formula & space group & case & functional & remark & result \\
\hline
Gd1 Ge1 Ni1 & P6$_3$/mmc & - & GGA-PBEsol & - & D$_{calc}$ 8.846 g/cm^3; average nearest-neighbor distance 2.605 Å; a 4.166 Å; unit cell dimension c 7.208 Å; ⟨d$_{NN}$⟩ (Ni site, 3-fold coordination) 2.405 Å \\
ordered Hg$_{0.4}$Zn$_{0.6}$Se$_{0.6}$Te$_{0.4}$ & Cm & - & B3LYP & - & calculated lowest direct band-gap energy E$_{dir}$ 1.037 eV \\
Bi1 Cu5 O5 & C2/m & - & r²SCAN & - & D$_{calc}$ 7.822 g/cm^3; average nearest-neighbor distance 2.001 Å; a 9.721 Å; length of lattice vector b 4.398 Å; unit cell dimension c 6.476 Å; β angle of the conventional unit cell 111.5 deg \\
Fe7 Ga1 & I4/mmm & - & r²SCAN & - & volume 11.9 Å3/atom \\
O5 Pb1 Sr4 & C2/m & - & r²SCAN & - & ⟨d$_{NN}$⟩ (Pb site, 6-fold coordination) 2.639 Å \\
Al5 Mg1 Sc4 & P4/mmm & (001) biaxial strain, ε = +1.5% & optB86b-vdW & - & DOS near E$_F$ (about ±0.2 eV) 0.576 states/eV per atom \\
chrysene (C$_{18}$H$_{12}$) & - & pressure: 1 GPa & SCC-DFTB+LJ (tight binding) & doubtful & hole conductivity effective mass (directional harmonic mean) 7.887 m₀ \\
N3 Nb1 Sr2 & C2/c & (001) biaxial strain, ε = +1% & GGA-PBEsol & doubtful & electron effective mass 1.04 m₀ \\